First-principles data

- CsRu(CN)₃(10-11) (No. 160): r2SCAN+rVV10 γ_surf 0.55 J/m^2